DFT results

transition-state theory on r²SCAN+rVV10 predicts that a single Mn adatom at a densely packed step edge of Au(100) (remark: this method missed its lab check on barriers) has a rate per path of descending the step by a hop (25 °C) of 0.00025 s⁻¹, a rate per path of descending the step by a hop (100 °C) of 0.47 s⁻¹, a rate per path of descending the step by a hop (250 °C) of 2500 s⁻¹ and a rate per path of descending the step by a hop (400 °C) of 290000 s⁻¹.
r²SCAN on HSE06 geometries predicts that a silicon-for-aluminum substitution next to a magnesium-for-aluminum substitution in aluminum nitride (defect charge +1, electron spin 1/2, point symmetry ~C1) has a net spin on all the Al atoms of -0.01 electrons, a net spin on all the Mg atoms of 0.02 electrons, a net spin on all the N atoms of 0.99 electrons and a net spin on all the Si atoms of 0.00 electrons.
r2SCAN meta-GGA predicts that N on Si's site with added H near the interface of nitrided SiO2 on Si(001) (4.2 Å from interface 1 on the Si side) (remark: one site in one model; shallow levels aren't counted) has a stable charge across the gap of Si of 0.00 e.
RPBE//r²SCAN+rVV10 gives the reaction O-Sn(OMe)3* + H2O → O-Sn(OH)(OMe)2* + MeOH (co-reactant's ligand exchange; following O-H* + Sn(OMe)4 → O-Sn(OMe)3* + MeOH; the grafted Sn is bonded to two O of the surface) on OH-covered bixbyite In2O3(111), bridging OH site density 3.4 per nm² (surface cell area 1.78 nm²) (remark: not checked against measurements) an adsorption energy before reaction (negative if bound) of -0.65 eV, a reaction energy (from the separated reactants to the separated products) of -0.13 eV, a reaction energy (from the separated reactants to the separated products, at the best site found) of -0.09 eV, a reaction energy (from the separated reactants to the adsorbed products, before desorption) of 0.02 eV and a desorption energy of the gaseous product of -0.15 eV.
harmonic transition-state theory on optB88-vdW//rev-vdW-DF2 predicts that RuH(PF3)2* ⟶ RuH(PF3)* + PF3* on Ru/Si-terminated RuSi(110) with the CsCl structure and an Si areal density of 12.3 per nm² (0.97 nm² surface supercell) (remark: the same calculation in rev-vdW-DF2 missed its lab check on clean surfaces' barriers; the surface itself rearranges) has a log10 of the forward rate constant in s⁻¹ (200 °C) of 2.5, a log10 of the forward rate constant in s⁻¹ (300 °C) of 4.4, a log10 of the forward rate constant in s⁻¹ (400 °C) of 5.8 and a log10 of the backward rate constant in s⁻¹ (300 °C, per site at unit coverages) of 7.6.
ωB97X-D3(BJ) gives a reaction intermediate of ReF6 + TiCl4 → ReClF5 + TiCl3F (ligand exchange, gas phase) (doublet (S = 1/2), with the breaking bond not yet broken and the forming bond already formed) an entropy at 298 K and 1 bar relative to the separated reactants of -152.9 J/(mol K), a total Hirshfeld charge on the first reactant's atoms of -0.10 e and a net spin population on the first reactant's atoms of 0.99.
r²SCAN+rVV10 gives the reaction Al(CF3COO)2* + F* + CF3COOH(g) → Al(CF3COO)3* + HF(g) at a top Al atom (originally bonded to 6 F) on α-AlF3(01-12) at its sixfold site (1.92 nm² cell) (remark: not checked against measurements; a state may be metastable) a reaction energy of the ligand's uptake of 0.81 eV.
r2SCAN meta-GGA predicts that N on O's site next to N on O's site in Si2N2O (Cmc21) (in its lowest form at each charge) (remark: not checked against measurements) has a lowest principal value of the elastic dipole (positive if it expands the crystal) (charge 0) of 4.5 eV, a middle principal value of the elastic dipole (positive if it expands the crystal) (charge 0) of 7.2 eV and a highest principal value of the elastic dipole (positive if it expands the crystal) (charge 0) of 13.9 eV.
DD-PBE0 on HSE06 geometries predicts that Mo on Ti's site in tetragonal SrTiO3 (I4/mcm) (charge 0, spin 1, about C4h symmetry, nucleus: Ti with 6 O at 1.93 to 2.00 Å, 3.93 Å from the atom with the most spin, mean of 4 alike) (remark: some of the distortion may be the host's own) has a net spin on the atom (in its Voronoi cell) of 0.038 electrons.
r²SCAN with semicore states gives an O atom (bonded to 2 Ga and 1 Zn at 1.82 to 1.97 Å) in amorphous In-Ga-Zn-O (In:Ga:Zn = 1:3:6) (quenched structure 6, no defects) (remark: such values missed their lab check; a learned potential made the glass) a quadrupole coupling C_Q of ¹⁷O of 4.26 MHz.
HSE06 hybrid DFT gives polar orthorhombic (Pca21) Hf0.5Zr0.5O2 with Mg on 3.12% of the cation sites and Ta on 6.25% of the cation sites (stress-free, one quasi-random Zr15Hf14Ta2MgO64 cell, single domain, axis 1 the long one and 3 along the polarization as counted from fluorite) (remark: not checked against measurements) an elastic constant C11 of 347 GPa, an elastic constant C22 of 406 GPa, an elastic constant C33 of 399 GPa, an elastic constant C23 of 128 GPa, an elastic constant C13 of 95 GPa and an elastic constant C12 of 131 GPa.
r²SCAN molecular dynamics predicts that the recoil ejection of AlF from the surface of (111) surface of aluminum, initially bare, with 3.6 fluorine atoms added per square nanometer (collective kick of the AlF unit (shared ligands in) along the surface normal, outward, 8 Al–Al and 1 F–Al bonds to the surface, Al at −3.72 Å relative to the highest atom, 0.83 nm² cell, 0 K, one 4.942 eV trajectory) has a kinetic energy of the AlF along the normal (at 13.07 fs) of 4.31 eV, a kinetic energy of the AlF along the normal (at 23.79 fs) of 3.30 eV, a kinetic energy of the AlF along the normal (at 39.96 fs) of 2.03 eV, a kinetic energy of the AlF along the normal (at 57.89 fs) of 1.32 eV, a kinetic energy of the AlF along the normal (at 84.41 fs) of 0.74 eV and a kinetic energy of the AlF along the normal (at 113.47 fs) of 0.46 eV.
LAK on r²SCAN geometries gives the 78 O atoms in amorphous GaZnO_x (Ga/Zn = 1/5) (quenched structure 5, no defects) (remark: such values missed their lab check; a learned potential made the glass) a mean size of the quadrupole coupling C_Q of ¹⁷O (over all) of 2.92 MHz, a mean size of the quadrupole coupling C_Q of ¹⁷O (over the 22 bonded to 3 metals) of 4.15 MHz and a mean size of the quadrupole coupling C_Q of ¹⁷O (over the 54 bonded to 4 metals) of 2.43 MHz.
LC-ωPBE-D3(BJ)/SMD//B3LYP-D4 predicts that the aqueous cleavage of the Si-N bond of Si(NH2)2(OH)-NH2 (a cluster model of silicon nitride) by HF2⁻ with NH4⁺ (3 further explicit waters, etchant at 1 mol/L, its parts already together, associative path) (remark: this method missed its lab check) has a Gibbs energy of the reactant complex relative to the separated reactants (25 °C) of -8.3 kJ/mol, a Gibbs energy of the first transition state relative to the separated reactants (Si-F forms, 25 °C) of 14.7 kJ/mol, a Gibbs energy of the intermediate relative to the separated reactants (adduct, 25 °C) of -36.8 kJ/mol, a Gibbs energy of the second transition state relative to the separated reactants (Si-N breaks, 25 °C) of -10.1 kJ/mol and a Gibbs energy of the product complex relative to the separated reactants (25 °C) of -98.8 kJ/mol.
r²SCAN+rVV10 gives a 6-atom cobalt cluster adsorbed on the α-cristobalite SiO2(101) surface bearing 2.4 trimethylsiloxy and 2.4 OH groups per nm² (without surface reaction) (remark: this method missed its lab check; may include a change of the surface itself; an atom lies within the surface; a lower flat form between the capping groups may have been missed; rests on an intact structure that is metastable against reacting with the surface; the flat form may be barely stable, or a saddle; the flat form isn't level) an energy of the heaped or upright form less the flat-lying form of -3.06 eV.
HSE06 ΔSCF on r²SCAN+rVV10 geometries gives a Cl atom (bonded to Ga; one of 3 alike) of intact adsorbed GaCl3 on Si(100)(2×1) with 0.5 ML OH and 0.5 ML H paired on each dimer, with OH confined to one side of the row (adsorbed at an areal density of 0.85/nm²) (remark: its lab check passed, but had no case like this; the surface is metastable, as it has a lower form) a core-level Cl 2p3/2 binding energy (from the vacuum level of the adsorbate-free surface, calibrated to one measured line) of 203.57 eV.